First-principles data

DFT-PBEsol predicts that Hf4AgZnAlGa5 in P-1 has a mean separation ⟨d⟩ between gallium and its 6 closest neighbors of 2.612 Å.

DFT-r2SCAN gives BiGaTe3 in C2/m (remark: doubtful: the result may have an error that comes from the set-up or the analysis) a mean separation ⟨d⟩ between gallium and its 6 closest neighbors of 3.035 Å.